compound & symmetry & method & remark & result \\
\hline
AuRhCu2 & P4/mmm & PET-OMAD-S (machine-learned potential) & doubtful: it relaxed to a cell whose proportions differ from the given one's by over 8% & elastic constant C44 89.89 GPa; Poisson's ratio (Hill average) 0.378; longitudinal speed of sound in a polycrystal 4.289 km/s; transverse speed of sound in a polycrystal 1.902 km/s; elastic Debye temperature 269.8 K \\
tetragonal yttrium osmium silver carbide Y₂OsAgC & P4/mmm & MACE-MPA-0 (machine-learned potential) & - & elastic constant C44 35.90 GPa; Poisson's ratio (Hill average) 0.290; longitudinal speed of sound in a polycrystal 4.764 km/s; transverse speed of sound in a polycrystal 2.590 km/s; elastic Debye temperature 319.4 K \\
tetragonal NiAu₄Cu₂ intermetallic & I4/mmm & SevenNet-0 (machine-learned potential) & - & elastic constant C44 40.65 GPa; Poisson's ratio (Hill average) 0.401; longitudinal speed of sound in a polycrystal 3.414 km/s; transverse speed of sound in a polycrystal 1.391 km/s; elastic Debye temperature 184.3 K \\
rhombohedral RbKBaSrCl₆ & R3 & PET-OMAD-S+D3(BJ) (machine-learned potential) & - & elastic constant C44 14.15 GPa; Poisson's ratio (Hill average) 0.315; longitudinal speed of sound in a polycrystal 3.515 km/s; transverse speed of sound in a polycrystal 1.827 km/s; elastic Debye temperature 188.9 K \\
rhombohedral potassium lanthanum thallium iodide KLaTl₂I₆ & R3 & SevenNet-0 (machine-learned potential) & - & elastic constant C44 2.43 GPa; Poisson's ratio (Hill average) 0.421; longitudinal speed of sound in a polycrystal 1.573 km/s; transverse speed of sound in a polycrystal 0.581 km/s; elastic Debye temperature 52.99 K \\
tetragonal rubidium magnesium cadmium arsenide Rb₂MgCdAs₂ & P4̄m2 & PET-MAD-S 1.6 (machine-learned potential) & - & elastic constant C44 13.21 GPa; Poisson's ratio (Hill average) 0.228; longitudinal speed of sound in a polycrystal 3.365 km/s; transverse speed of sound in a polycrystal 1.998 km/s; elastic Debye temperature 214.4 K \\
cubic CoRh₇ intermetallic & Fm3̄m & HISS & not the ground state & elastic constant C44 187.4 GPa; largest spin moment on one atom 2.586 μB; Poisson's ratio (Hill average) 0.261; longitudinal speed of sound in a polycrystal 6.207 km/s; transverse speed of sound in a polycrystal 3.528 km/s; elastic Debye temperature 491.8 K \\
tetragonal ZnAlBS₄ & I4̄ & SevenNet-0 (machine-learned potential) & - & elastic constant C44 35.47 GPa; Poisson's ratio (Hill average) 0.301; longitudinal speed of sound in a polycrystal 5.619 km/s; transverse speed of sound in a polycrystal 2.996 km/s; elastic Debye temperature 371.9 K \\
scheelite-type ScVO₄ & - & PET-OMAD-S (machine-learned potential) & - & elastic constant C44 47.14 GPa; Poisson's ratio (Hill average) 0.372; longitudinal speed of sound in a polycrystal 7.316 km/s; transverse speed of sound in a polycrystal 3.299 km/s; elastic Debye temperature 509.4 K \\
hexagonal SrCo₂Al₃ intermetallic & P6/mmm & DFT-PBEsol & - & elastic constant C44 61.27 GPa; Poisson's ratio (Hill average) 0.270; longitudinal speed of sound in a polycrystal 5.997 km/s; transverse speed of sound in a polycrystal 3.365 km/s; elastic Debye temperature 437.4 K \\
cubic ZrAgZn₂ intermetallic & Fm3̄m & hybrid DFT (HSE06) & - & elastic constant C44 59.81 GPa; Poisson's ratio (Hill average) 0.314; longitudinal speed of sound in a polycrystal 4.511 km/s; transverse speed of sound in a polycrystal 2.349 km/s; elastic Debye temperature 304.9 K \\
trigonal K₂PbSnBi₂ intermetallic & P3m1 & PET-OMat-S (machine-learned potential) & - & elastic constant C44 9.72 GPa; Poisson's ratio (Hill average) 0.268; longitudinal speed of sound in a polycrystal 2.373 km/s; transverse speed of sound in a polycrystal 1.335 km/s; elastic Debye temperature 128.2 K \\
hexagonal SrRu₃Ga₂ intermetallic & P6/mmm & DFT (r2SCAN) & doubtful & elastic constant C44 66.91 GPa; Poisson's ratio (Hill average) 0.293; longitudinal speed of sound in a polycrystal 5.192 km/s; transverse speed of sound in a polycrystal 2.811 km/s; elastic Debye temperature 357.7 K \\
trigonal lithium indium arsenide LiInAs & P3̄m1 & DFT-PBEsol & - & elastic constant C44 26.93 GPa; Poisson's ratio (Hill average) 0.239; longitudinal speed of sound in a polycrystal 4.091 km/s; transverse speed of sound in a polycrystal 2.395 km/s; elastic Debye temperature 279.8 K \\
trigonal Ti₄Si₂CN & P3̄m1 & PET-OMat-S (machine-learned potential) & - & elastic constant C44 140.9 GPa; Poisson's ratio (Hill average) 0.235; longitudinal speed of sound in a polycrystal 8.505 km/s; transverse speed of sound in a polycrystal 5.005 km/s; elastic Debye temperature 708.0 K \\
rhombohedral potassium sodium tin bromide KNaSn₂Br₆ & R3 & PET-OMat-S (machine-learned potential) & - & elastic constant C44 4.10 GPa; highest zone-centre vibration of the computed cell 160.4 cm⁻¹; Poisson's ratio (Hill average) 0.284; longitudinal speed of sound in a polycrystal 1.758 km/s; transverse speed of sound in a polycrystal 0.966 km/s; elastic Debye temperature 95.82 K \\
rhombohedral Ca₂CuO₂Br & R3̄m & PET-OMAD-S+D3(BJ) (machine-learned potential) & - & elastic constant C44 26.56 GPa; Poisson's ratio (Hill average) 0.307; longitudinal speed of sound in a polycrystal 5.203 km/s; transverse speed of sound in a polycrystal 2.743 km/s; elastic Debye temperature 348.7 K \\
tetragonal ScNbMn₂ intermetallic & P4/mmm & PET-OMat-S (machine-learned potential) & - & elastic constant C44 44.47 GPa; Poisson's ratio (Hill average) 0.270; longitudinal speed of sound in a polycrystal 5.067 km/s; transverse speed of sound in a polycrystal 2.846 km/s; elastic Debye temperature 379.5 K \\
tetragonal ordered Ba₀.₅Sr₀.₅Zn & P4/mmm & PET-MAD-S 1.6 (machine-learned potential) & - & elastic constant C44 21.16 GPa; Poisson's ratio (Hill average) 0.232; longitudinal speed of sound in a polycrystal 3.248 km/s; transverse speed of sound in a polycrystal 1.919 km/s; elastic Debye temperature 200.6 K \\
TiNb4 & R-3m & PET-OMat-S (machine-learned potential) & - & elastic constant C44 28.25 GPa; Poisson's ratio (Hill average) 0.435; longitudinal speed of sound in a polycrystal 4.823 km/s; transverse speed of sound in a polycrystal 1.636 km/s; elastic Debye temperature 211.2 K \\
trigonal rubidium lithium zinc oxide RbLiZnO₂ & P3m1 & MACE-MPA-0 (machine-learned potential) & - & elastic constant C44 30.71 GPa; Poisson's ratio (Hill average) 0.266; longitudinal speed of sound in a polycrystal 5.067 km/s; transverse speed of sound in a polycrystal 2.863 km/s; elastic Debye temperature 392.8 K \\
hexagonal silver nickel phosphide AgNiP & P6̄m2 & DFT-PBEsol & - & elastic constant C44 -0.13 GPa \\
LaRhSi & P4/nmm & SevenNet-0 (machine-learned potential) & - & elastic constant C44 14.87 GPa; Poisson's ratio (Hill average) 0.355; longitudinal speed of sound in a polycrystal 3.491 km/s; transverse speed of sound in a polycrystal 1.653 km/s; elastic Debye temperature 200.2 K \\
tetragonal beryllium magnesium tin antimonide BeMgSn₂Sb₄ & I4̄2m & PET-OMat-S+D3(BJ) (machine-learned potential) & - & elastic constant C44 30.04 GPa; Poisson's ratio (Hill average) 0.295; longitudinal speed of sound in a polycrystal 3.777 km/s; transverse speed of sound in a polycrystal 2.037 km/s; elastic Debye temperature 216.3 K \\
LaCu2Zn3 & P6/mmm & SevenNet-l3i5 (machine-learned potential) & - & elastic constant C44 31.47 GPa; Poisson's ratio (Hill average) 0.332; longitudinal speed of sound in a polycrystal 3.978 km/s; transverse speed of sound in a polycrystal 1.995 km/s; elastic Debye temperature 257.6 K \\
tetragonal NiAg₂In intermetallic & I4/mmm & MACE-MPA-0 (machine-learned potential) & - & elastic constant C44 36.16 GPa; Poisson's ratio (Hill average) 0.406 \\
rhombohedral LaCuZn₂ intermetallic & R3m & MACE-MPA-0 (machine-learned potential) & - & elastic constant C44 19.74 GPa; Poisson's ratio (Hill average) 0.334; longitudinal speed of sound in a polycrystal 3.629 km/s; transverse speed of sound in a polycrystal 1.811 km/s; elastic Debye temperature 220.5 K \\
tetragonal cesium potassium selenide CsKSe & P4/nmm & PET-OMAD-S+D3(BJ) (machine-learned potential) & - & elastic constant C44 7.45 GPa; Poisson's ratio (Hill average) 0.290; longitudinal speed of sound in a polycrystal 2.792 km/s; transverse speed of sound in a polycrystal 1.518 km/s; elastic Debye temperature 153.2 K \\
Zr4AlGa & I422 & PET-OMAD-S (machine-learned potential) & - & elastic constant C44 60.09 GPa; Poisson's ratio (Hill average) 0.309; longitudinal speed of sound in a polycrystal 4.783 km/s; transverse speed of sound in a polycrystal 2.516 km/s; elastic Debye temperature 308.8 K \\
tetragonal sodium aluminum tin sulfide NaAlSnS₄ & I4̄ & SevenNet-l3i5 (machine-learned potential) & - & elastic constant C44 13.58 GPa; Poisson's ratio (Hill average) 0.298; longitudinal speed of sound in a polycrystal 3.716 km/s; transverse speed of sound in a polycrystal 1.992 km/s; elastic Debye temperature 220.8 K \\
HfSiC2 & P63mc & PET-OMAD-S+D3(BJ) (machine-learned potential) & - & elastic constant C44 36.09 GPa; Poisson's ratio (Hill average) 0.349; longitudinal speed of sound in a polycrystal 5.840 km/s; transverse speed of sound in a polycrystal 2.812 km/s; elastic Debye temperature 402.3 K \\
trigonal Al₃PAs₂ & P3m1 & GFN1-xTB (tight binding) & - & elastic constant C44 26.40 GPa; Poisson's ratio (Hill average) 0.303; Vickers hardness (empirical estimate) 4.689 GPa; longitudinal speed of sound in a polycrystal 5.708 km/s; transverse speed of sound in a polycrystal 3.037 km/s; elastic Debye temperature 363.2 K \\